Computed values

| crystal | symmetry | system | functional | remark | γ<sub>surf</sub> [J/m2] |
|---|---|---|---|---|---|
| tellurium | No. 65 | (100) face, 9.0 Å film | DFT-r2SCAN | doubtful: it includes the strain energy of another functional's geometry | 0.3 |